Simulation summary

Calculations on the (0001) surface plane of Fe<sub>6</sub>Ga (space group #166) (11.4 Å film) with DFT-HSE06 (remark: doubtful: it includes the strain energy of another functional's geometry) yield a surface energy σ of 2.53 J m⁻².